Calculated properties

With HSE06 on r2SCAN geometries, we obtain for an O atom (bonded to 4 In; 2.91 Å from the defect) at an O vacancy holding two H (charge +2; as one H on metal and a hydroxyl; the missing O was bonded to 3 In; nearest metals In at 2.2 Å, In at 2.3 Å, In at 2.4 Å, In at 3.2 Å and In at 3.2 Å) in a-In₂O₃ (remark: such values missed their lab check; a learned potential made the glass) a ¹⁷O quadrupolar coupling constant C_Q of -1.17 MHz.
With HSE06 on r2SCAN geometries, we obtain for an O atom (bonded to 2 In and 1 Ga; 3.94 Å from the defect) at an O vacancy (charge 0; the missing O was bonded to 2 In and 1 Ga; nearest metals In at 1.9 Å, In at 2.1 Å, Ga at 2.1 Å, In at 3.4 Å and In at 3.5 Å) in non-crystalline In-Ga oxide of metal composition In:Ga = 3:1 (remark: such values missed their lab check; a learned potential made the glass; it may ionize in a larger cell) a ¹⁷O quadrupolar coupling constant C_Q of 5.65 MHz.